{"formula": "HfLa2O2", "sg": "I4/mmm", "xc": "r2SCAN meta-GGA", "density of states within about 0.2 eV of the Fermi energy [states/eV per atom]": 1.327}
{"formula": "MoRu5", "sg": "Cmmm", "xc": "DFT (PBEsol)", "density of states within about 0.2 eV of the Fermi energy [states/eV per atom]": 1.080, "G_Hill [GPa]": 172.7, "E_VRH [GPa]": 441.1, "polycrystalline Poisson's ratio ν (Hill average)": 0.277, "longitudinal wave speed cL in a polycrystal [km/s]": 6.788, "transverse sound velocity vt of the polycrystalline aggregate [km/s]": 3.769}
{"formula": "V6N", "sg": "P-31m", "case": "on the lattice of Mn6N", "xc": "DFT (PBEsol)", "density of states within about 0.2 eV of the Fermi energy [states/eV per atom]": 1.244}
{"formula": "Cr3Mo", "sg": "Cmcm", "xc": "r2SCAN meta-GGA", "density of states within about 0.2 eV of the Fermi energy [states/eV per atom]": 0.669}
{"formula": "AgSiY", "sg": "P-62m", "xc": "DFT-LDA", "density of states within about 0.2 eV of the Fermi energy [states/eV per atom]": 0.165}
{"formula": "SSeSn", "sg": "R3m", "xc": "optB86b-vdW", "density of states within about 0.2 eV of the Fermi energy [states/eV per atom]": 0.394}
{"formula": "Fe2Ni5Pd2", "sg": "C2/m", "case": "(010) in-plane biaxial strain of +3%, no out-of-plane cell relaxation", "xc": "DFT (PBEsol)", "density of states within about 0.2 eV of the Fermi energy [states/eV per atom]": 0.866, "spin polarisation near the Fermi level [%]": -63.67, "largest atomic spin magnetic moment [μB]": 2.979, "elastic strain energy [meV per atom]": 27.07, "mean in-plane stress (negative in compression) [GPa]": 11.44}
{"formula": "Pt2Ni3", "sg": "Immm", "xc": "BEEF-vdW", "density of states within about 0.2 eV of the Fermi energy [states/eV per atom]": 1.370, "spin polarisation near the Fermi level [%]": -65.14, "largest atomic spin magnetic moment [μB]": 0.694}
{"formula": "hexagonal iron germanide", "sg": "P6/mmm", "xc": "PBEsol+SOC", "density of states within about 0.2 eV of the Fermi energy [states/eV per atom]": 0.808, "largest atomic spin magnetic moment [μB]": 1.344, "maximum absolute m_orb over all atomic sites [μB]": 0.044, "observed": "ordered moment = 1.7 μB (hexagonal, for Fe, neutron diffraction)"}
{"formula": "Y2TiNb3Ge4", "sg": "C222", "xc": "DFT (PBEsol)", "remark": "doubtful: the k-mesh, or the interpolation on it, may be too coarse", "density of states within about 0.2 eV of the Fermi energy [states/eV per atom]": 0.398}
{"formula": "AlCuIrNb", "sg": "P4_2/mmc", "xc": "PBEsol+SOC", "density of states within about 0.2 eV of the Fermi energy [states/eV per atom]": 0.546}
{"formula": "double perovskite Ba2CuO6Os", "case": "-4.5% (001) biaxial strain", "xc": "DFT (PBEsol)", "density of states within about 0.2 eV of the Fermi energy [states/eV per atom]": 0.570, "spin polarisation near the Fermi level [%]": 54.36, "largest atomic spin magnetic moment [μB]": 0.520, "mean in-plane stress (negative in compression) [GPa]": -6.693}